First-principles data

Compound & Space group & System & Functional & Remark & Result \\
\hline
gas-phase dissociation TiCpCl⁻ → TiCl + Cp⁻ & - & - & ωB97M-V//ωB97X-D3(BJ) & not checked against measurements; a ground state's spin is unsure & dissociation energy at 0 K 3.28 eV \\
4H-SiC & P63mc, No. 186 & Mg(Si)-C(i) associate, 4H polytype, charge -2, Cs symmetry, local vibrational mode: the highest of 3, mainly a stretch of C-C & RPBE at r2SCAN's lattice & - & harmonic wavenumber 1574 cm-1 \\
Si2H6 on clean Ir(111) & - & coverage 0.98 per nm², reacted: split into Si2H2 (on Ir) and 4 × H (on Ir), 4 Si-H bonds opened & RPBE & the same calculation in r2SCAN+rVV10 missed its lab check & reactive adsorption energy from the gas (negative if exothermic) -4.23 eV \\
solution-phase equilibrium [In(C2O4)(H2O)4]⁺ ⇄ [In(C2O4)(OH)(H2O)3] + H⁺ (solvent: water) & - & ligand, in any protonation state: oxalate & LC-ωPBE-D3(BJ)/SMD//B3LYP-D4 with no outer waters and a literature proton hydration energy & the same calculation in ωB97M-V/SMD missed its lab check; the method's mean absolute error on like measurements is 4.1 log units & pKa at 25 °C 2.3 \\
gas-phase reaction SiMe2(NMe2)2 + NH3 → SiMe(NH2)(NMe2)2 + CH4 & - & - & CCSD(T)//PBE0-D3(BJ) & not checked against measurements; the barrier from the reactants' complex may be much higher & activation enthalpy at 298 K (one step, from separated reactants) 220.7 kJ/mol \\
gas-phase ion-pair formation e⁻ + Al(vinyl)Cl2 → Al(vinyl)Cl⁺ + Cl⁻ + e⁻ & - & - & B2GP-PLYP-D3(BJ)//ωB97X-D3(BJ) & not checked against measurements & thermochemical threshold energy at 0 K 8.50 eV \\
the reaction AlCl2* → AlCl* + Cl* on Al/Sc-terminated Al3Sc(111) & - & - & rev-vdW-DF2 & this method missed its lab check & activation barrier from the adsorbed reactant 0.21 eV \\
Ti(0001) slab with a single Mo-for-Ti substitution at 2.2 Å depth & - & - & r2SCAN+rVV10 on rescaled rev-vdW-DF2 geometries & the same calculation in rev-vdW-DF2 missed its lab check on pure metals; magnetic, but relaxed without spin; reference state: run without spin, though it may be magnetic & segregation energy (from the like site 4.5 Å deep, negative if this site is favored) -0.09 eV \\
non-crystalline HfO2 with 6.7 surface OH groups per square nanometer & - & reaction Hf(NMe2)4 → HfC8H24N4(H)* (in which the surface's O-H bond parts, with what it took from the surface in brackets; Hf(NMe2)4 = tetrakis(dimethylamido)hafnium) at a full inhibitor layer of chlorotrimethylsilane (bound by SiMe3Cl + H* → SiC3H9* + HCl; 2.5 per nm²), less one molecule per cell,, lateral cell area: 1.19 nm² & rev-vdW-DF2//r2SCAN+rVV10 & not checked against measurements; one patch of a glass that a learned potential made & transition-state energy (relative to the separated reactants) -0.65 eV; activation barrier (from the adsorbed state) 0.26 eV; shift of the transition-state energy by the inhibitor (inhibited less uninhibited surface, each at its best site) 1.22 eV \\
Hf2Si & I4/mcm, No. 140 & O(i) center & r2SCAN + defect scattering theory & not checked against measurements & residual resistivity in the dilute limit (averaged over directions) 37.0 μΩ cm per at.%; residual resistivity in the dilute limit (along a) 46.7 μΩ cm per at.%; residual resistivity in the dilute limit (along c) 17.4 μΩ cm per at.% \\
water-solvated [Zn(C4H4O4)(H2O)5] complex & - & octahedral, singlet, ligand bound by 1 carboxyl O; ligand, in any protonation state: succinate & B3LYP-D4/C-PCM with no outer waters & - & bond length from Zn to the ligand's carboxyl O 2.074 Å; shortest bond length from Zn to water 2.135 Å; longest bond length from Zn to water 2.153 Å \\
clean amorphous InGaZnO4 & - & Si atom (bonded to 3 H and N, and to O of the surface) of intact adsorbed trisilylamine, adsorption density 0.86 nm⁻² & r2SCAN+rVV10 & one small patch, and a learned potential made the glass; at best metastable, as a reacted form is lower & shortest bond length Si-H 1.49 Å; longest bond length Si-H 1.58 Å; bond length Si-N 1.99 Å; bond length Si-O (to the surface) 1.79 Å; height above the adsorbate-free surface's top heavy atom 0.5 Å \\
amorphous Si3N4 with 4.3 NH2 and 4.3 NH per nm² & - & reaction [C5H7O2]* + WCl5 → Cl* + [C5H7O2]WCl4 at a full inhibitor layer of acetylacetone (enol) (bound by Hacac + NH2* → C5H7O2* + NH3; 3.4 per nm²), less one molecule per cell,, 1.16 nm² cell, gas at 10 Pa & transition-state theory on HSE06-D3(BJ)//r2SCAN+rVV10 & not checked against measurements; its edge-sharing tetrahedra may be unusually reactive; one patch of a glass that a learned potential made; the slab has a lower form; with estimated vibrations & log10 of the net rate per site in s⁻¹, ignoring competing reactions (250 °C) -22.5; log10 of the net rate per site in s⁻¹, ignoring competing reactions (400 °C) -17.1; log10 of the net rate per site in s⁻¹, ignoring competing reactions (550 °C) -14.3 \\
the reaction CNH* → CN* + H* on Rh(111) & - & - & RPBE//rev-vdW-DF2 & not checked against measurements & reaction energy (each species adsorbed separately) 0.37 eV \\
initially bare TiN(100), then modified (N replaced by 3 F: 2.8 per nm²) & - & recoil ejection of F from the surface, momentum imparted along the outward normal to the topmost atom, F, held to the surface by 2 F-Ti bonds, 0.71 nm² surface cell at 0 K & r2SCAN+rVV10 on r2SCAN geometries & not checked against measurements & frozen-atom removal energy (to take neutral F far away with every atom frozen) 6.82 eV \\
(101)-oriented alpha-cristobalite SiO2 with 4.9 Q3 Si-OH surface sites per nm² & - & band of the O-H stretch of OH bonded to Si (the higher in wavenumber of 2 such; one mode per cell) at the reacting site after the step O-Hf(C5H5)(NMe2)2* → O-HfH(C5H5)(NMe2)* + MeN=CH2 (earlier: HfCp(NMe2)3 binds at O-H and loses NMe2 as HNMe2), lateral cell size 1.6 nm² & rev-vdW-DF2 & the product may have lower forms & mean length of the stretching bonds 0.985 Å \\
gaseous YBr & - & - & ωB97M(2)//PBE0-D3(BJ) & - & energy of the triplet relative to the singlet 64.8 kJ/mol \\
perovskite SrTiO3 with 1 Hf for Ti in 4 formula units & - & (110) film at -2% biaxial strain, space group P1, pseudocubic axes a ≤ b & r2SCAN+rVV10 & this method missed its lab check; for one orientation of the dopants; the cell is polar, so this may be a frozen ferroelectric's response; r2SCAN+rVV10 missed a lab check of how strain shifts anatase's soft mode; omits the quantum motion that keeps real SrTiO3 non-polar & soft-mode frequency along a 133 cm-1; soft-mode frequency along b 125 cm-1; soft-mode frequency along c 68 cm-1; soft-mode share of the ionic permittivity along a 0.11; soft-mode share of the ionic permittivity along b 0.10; soft-mode share of the ionic permittivity along c 0.87 \\
displacement of one H2O from aqueous [Ru(H2O)6]³⁺ by SO4²⁻ to form [Ru(SO4)(H2O)5]⁺ & - & ligand, in any protonation state: sulfate & ωB97M-V/SMD//B3LYP-D4 with no outer waters & this method missed its lab check; the method's mean absolute error on like measurements is 8.1 log units & log10 of the binding constant at 25 °C 20.3; standard Gibbs energy of reaction at 25 °C -116.0 kJ/mol \\
w-Al0.67Sc0.33N:Ga with Ga at 8.33% of cation sites & - & biaxially strained (-3%) (0001) film, single Al28Sc16Ga4N48 SQS, coherent polarization reversal through the layered hexagonal phase & GGA-PBEsol & not checked against measurements & switching barrier 435.2 meV per formula unit; energy of the reversed state relative to the start, with the dopants left in place 1.2 meV per formula unit \\
amorphous Al3O3N & - & one Ar atom & PBE0-D3(BJ) on r2SCAN+rVV10 geometries & not checked against measurements; a learned potential made the glass & solution energy at the lowest site (from the free gas, negative if bound, median over 5 cells) 1.93 eV \\
second transition state in the aqueous cleavage of the Si-N bond of Si(NHSiH3)2F-NHSiH3 (a cluster model of silicon nitride) by HF with HCl & - & 3 further explicit waters, etchant at 1 mol/L, its parts already together, associative path; at this point: H transfer & B3LYP-D4/C-PCM & - & Si-N distance (bond to the leaving group) 1.863 Å; magnitude of the imaginary frequency 962 cm-1 \\
zinc blende AlN co-doped with 4.17% Ca and 4.17% Si on the cation sites & - & fully relaxed, single Al44Ca2Si2N48 SQS & DFT-LDA & not checked against measurements & lattice constant a 4.367 Å \\
amorphous In-Ga oxide (In:Ga = 3:1) & - & O atom (neighbours Ga at 1.92 Å (which has 4 O), In at 2.07 Å (5 O), In at 2.24 Å (6 O)), defect-free, quenched sample 3, 1 eV broadening, energy scale calibrated to ZnO's measured peak & LAK with a full core hole on r2SCAN geometries & such values missed their lab check; a learned potential made the glass & onset of the O K-edge absorption (where the cross-section reaches 0.25 Mb) 531.59 eV; centroid of the O K-edge absorption (over 528 to 548 eV) 537.92 eV; peak energy of the O K-edge absorption (1st of 3 peaks) 533.3 eV; peak energy of the O K-edge absorption (2nd of 3 peaks) 535.2 eV; peak energy of the O K-edge absorption (3rd of 3 peaks) 537.5 eV \\